Relaxed structures from a DFT study of interstitial P in GaP (F-43m)

They can include metastable forms, forms that only their symmetry keeps from distorting, and reference structures, such as a clean host or a free molecule. Many lattices were held, and may come from another functional. Learned potentials proposed many of the starting structures, and made any amorphous part.

A supercell with the defect (32 Ga and 33 P atoms, charge -1), relaxed in r2SCAN:
65
Lattice="0 0 10.9039 0 10.9039 0 -10.9039 0 0" pbc="T T T"
Ga -0.002 0.012 0.012
Ga -2.738 8.157 0.022
Ga -5.488 10.893 0.038
Ga -10.879 5.361 0.068
P -9.529 1.375 1.369
P -4.104 1.371 1.354
P -1.366 4.025 1.362
P -6.816 4.09 1.363
P -9.522 6.798 1.356
P -4.107 6.796 1.383
P -6.804 9.514 1.353
P -1.363 9.54 1.366
Ga -2.728 0.015 2.713
Ga -5.455 2.726 2.727
Ga -10.888 2.753 2.721
Ga -2.736 5.366 2.673
Ga -8.164 5.461 2.74
Ga -10.892 8.17 2.714
Ga -5.474 8.162 2.745
Ga -8.115 10.901 2.664
P -1.399 1.454 4.035
P -1.371 6.702 3.968
P -9.456 9.569 3.982
P -6.812 1.364 4.084
P -9.533 4.104 4.102
P -4.116 4.087 4.087
P -6.831 6.816 4.128
P -4.122 9.572 4.062
Ga -10.791 0.194 5.242
Ga -2.711 8.149 5.257
Ga -5.46 0.007 5.464
Ga -8.165 2.741 5.451
Ga -2.741 2.763 5.458
Ga -5.451 5.45 5.479
Ga -0.009 5.478 5.454
Ga -8.232 8.201 5.467
P -0.692 9.132 5.881
P -9.532 1.393 6.807
P -4.102 1.391 6.817
P -6.817 4.086 6.813
P -1.368 4.106 6.816
P -4.053 6.83 6.762
P -6.815 9.538 6.816
P -9.578 6.831 6.875
P -1.951 9.121 7.638
Ga -5.476 2.734 8.183
Ga -10.9 2.759 8.168
Ga -8.182 5.457 8.156
Ga -2.728 5.472 8.185
Ga -5.403 8.195 8.159
Ga -8.187 10.898 8.161
Ga -2.825 0.15 8.338
Ga -0.023 8.099 8.409
P -6.824 1.35 9.542
P -9.518 4.084 9.54
P -4.104 4.096 9.532
P -6.796 6.816 9.506
P -1.339 1.428 9.575
P -9.517 9.56 9.572
P -4.143 9.553 9.622
P -1.365 6.668 9.695
Ga -8.174 2.724 10.898
Ga -2.739 2.74 10.898
Ga -5.464 5.461 10.897
Ga -8.158 8.161 10.888

A supercell with the defect (32 Ga and 33 P atoms, charge -1), relaxed in HSE06:
65
Lattice="0 0 10.9039 0 10.9039 0 -10.9039 0 0" pbc="T T T"
Ga -0.002 0.011 0.014
Ga -2.735 8.159 0.018
Ga -5.485 10.892 0.036
Ga -10.881 5.363 0.07
P -9.529 1.375 1.369
P -4.103 1.371 1.354
P -1.366 4.022 1.361
P -6.816 4.09 1.363
P -9.526 6.801 1.359
P -4.106 6.797 1.381
P -6.802 9.514 1.353
P -1.364 9.54 1.366
Ga -2.727 0.014 2.712
Ga -5.456 2.725 2.727
Ga -10.888 2.751 2.725
Ga -2.736 5.364 2.669
Ga -8.166 5.461 2.738
Ga -10.896 8.173 2.723
Ga -5.474 8.16 2.744
Ga -8.115 10.901 2.663
P -1.401 1.453 4.037
P -1.374 6.7 3.967
P -9.459 9.574 3.985
P -6.812 1.363 4.084
P -9.534 4.106 4.102
P -4.116 4.088 4.086
P -6.834 6.818 4.127
P -4.124 9.573 4.059
Ga -10.802 0.188 5.251
Ga -2.717 8.147 5.251
Ga -5.46 0.006 5.464
Ga -8.167 2.739 5.45
Ga -2.74 2.764 5.458
Ga -5.453 5.45 5.477
Ga -0.009 5.482 5.455
Ga -8.236 8.203 5.468
P -0.689 9.113 5.881
P -9.534 1.393 6.808
P -4.1 1.39 6.817
P -6.817 4.086 6.814
P -1.367 4.108 6.816
P -4.054 6.83 6.759
P -6.816 9.538 6.815
P -9.58 6.835 6.875
P -1.959 9.103 7.641
Ga -5.471 2.734 8.182
Ga -10.898 2.761 8.171
Ga -8.181 5.459 8.155
Ga -2.726 5.475 8.182
Ga -5.4 8.195 8.158
Ga -8.184 10.9 8.161
Ga -2.814 0.147 8.333
Ga -0.019 8.102 8.415
P -6.822 1.353 9.541
P -9.518 4.088 9.541
P -4.102 4.098 9.531
P -6.795 6.817 9.506
P -1.335 1.428 9.576
P -9.514 9.563 9.574
P -4.139 9.555 9.618
P -1.365 6.67 9.694
Ga -8.174 2.725 10.898
Ga -2.739 2.738 10.897
Ga -5.463 5.46 10.897
Ga -8.158 8.159 10.891

A supercell with the defect (32 Ga and 33 P atoms, charge -1), relaxed in PBEsol:
65
Lattice="0 0 10.9039 0 10.9039 0 -10.9039 0 0" pbc="T T T"
Ga -8.174 2.715 0.001
Ga -2.737 2.741 0.011
Ga 0.001 5.402 0.031
Ga -5.454 5.466 0.006
Ga -5.494 10.884 0.044
P -9.534 1.352 1.358
P -4.102 1.359 1.361
P -6.815 4.089 1.361
P -1.367 4.058 1.363
P -9.556 6.808 1.366
P -4.072 6.807 1.366
P -6.816 9.504 1.359
P -1.363 9.537 1.362
Ga -2.719 0.007 2.716
Ga -10.886 2.745 2.702
Ga -5.454 2.724 2.722
Ga -2.712 5.41 2.706
Ga -8.17 5.467 2.722
Ga -5.436 8.162 2.74
Ga -0.004 8.184 2.748
Ga -8.13 10.885 2.68
P -1.389 1.44 4.042
P -9.473 9.559 4.028
P -6.814 1.359 4.074
P -9.531 4.096 4.078
P -4.108 4.092 4.069
P -6.81 6.808 4.104
P -1.387 6.768 4.058
P -4.08 9.564 4.095
Ga -10.781 0.214 5.298
Ga -8.164 2.742 5.439
Ga -2.733 2.777 5.443
Ga -10.892 5.46 5.446
Ga -2.749 8.163 5.425
Ga -5.459 0.006 5.457
Ga -5.47 5.412 5.464
Ga -8.2 8.171 5.462
P -0.555 9.12 6.014
P -9.515 1.426 6.825
P -4.131 1.438 6.787
P -6.812 4.059 6.809
P -1.364 4.108 6.811
P -9.493 6.741 6.85
P -4.116 6.768 6.788
P -6.814 9.536 6.814
P -2.153 9.118 7.618
Ga -8.182 -0.001 8.159
Ga -5.473 2.744 8.193
Ga -10.901 2.774 8.179
Ga -8.146 5.405 8.176
Ga -2.729 5.46 8.188
Ga -10.881 8.141 8.203
Ga -5.426 8.183 8.171
Ga -2.875 0.21 8.299
P -6.817 1.351 9.545
P -4.097 4.096 9.548
P -6.809 6.809 9.524
P -9.554 9.557 9.526
P -1.35 1.426 9.565
P -9.52 4.083 9.558
P -1.326 6.738 9.59
P -4.146 9.557 9.606
Ga -0.016 -0.001 10.898
Ga -8.197 8.159 10.882
Ga -2.714 8.169 10.882

A supercell with the defect (32 Ga and 33 P atoms, charge -1), relaxed in RPBE:
65
Lattice="0 0 10.9039 0 10.9039 0 -10.9039 0 0" pbc="T T T"
Ga -8.174 2.715 0.001
Ga -2.74 2.74 0.009
Ga -10.9 5.399 0.037
Ga -5.455 5.467 0.006
Ga -5.499 10.885 0.049
P -9.533 1.351 1.359
P -4.102 1.358 1.362
P -6.815 4.089 1.361
P -1.367 4.052 1.363
P -9.555 6.81 1.369
P -4.073 6.809 1.364
P -6.815 9.497 1.36
P -1.363 9.536 1.362
Ga -2.719 0.006 2.716
Ga -10.885 2.742 2.704
Ga -5.454 2.724 2.722
Ga -2.714 5.409 2.698
Ga -8.169 5.467 2.722
Ga -5.434 8.16 2.743
Ga -8.127 10.886 2.676
Ga -0.005 8.186 2.751
P -1.394 1.442 4.045
P -9.472 9.566 4.026
P -6.813 1.358 4.074
P -9.531 4.095 4.079
P -4.109 4.095 4.067
P -6.813 6.809 4.106
P -1.389 6.763 4.05
P -4.08 9.564 4.096
Ga -10.786 0.218 5.302
Ga -8.165 2.739 5.437
Ga -2.735 2.783 5.443
Ga -10.893 5.463 5.444
Ga -2.746 8.163 5.42
Ga -5.46 0.004 5.458
Ga -5.474 5.412 5.463
Ga -8.206 8.173 5.462
P -0.56 9.119 6.016
P -9.515 1.426 6.829
P -4.13 1.439 6.783
P -6.812 4.055 6.809
P -1.364 4.111 6.812
P -4.117 6.766 6.785
P -6.814 9.535 6.813
P -9.491 6.738 6.852
P -2.154 9.119 7.621
Ga -5.472 2.742 8.194
Ga -10.9 2.778 8.179
Ga -8.141 5.404 8.178
Ga -2.729 5.464 8.188
Ga -10.88 8.139 8.207
Ga -5.421 8.186 8.169
Ga -8.181 10.902 8.159
Ga -2.869 0.218 8.297
P -6.817 1.35 9.546
P -4.097 4.097 9.547
P -6.806 6.811 9.523
P -9.552 9.557 9.527
P -1.345 1.428 9.566
P -9.519 4.085 9.56
P -1.324 6.735 9.596
P -4.149 9.565 9.608
Ga -8.198 8.157 10.881
Ga -2.715 8.173 10.877
Ga -0.015 10.902 10.899
